Sc3IrSi3 (space group C2/m) by r²SCAN => Fermi-level density of states 0.45 per eV per atom
Zr6CrSn2 (space group P-62m) by r²SCAN => maximum ρλ over the transport axes 52.5 ×10⁻¹⁶ Ω m²
orthorhombic Ca3 N3 V1 (space group Cmcm) by r2SCAN shifted to the HSE06 gap => refractive index n along [100] at λ = 589 nm 2.66, refractive index for 589 nm light polarised parallel to the b-axis 2.52, refractive index n$_{c}$ at 589 nm 3.51
monoclinic Li3 Pa1 Sn2 Te6 (space group C2/m) by r2SCAN+rVV10 => principal EFG component V$_{zz}$ at the Sn site -0.91 ×10²¹ V/m², quadrupole asymmetry parameter for tin 0.61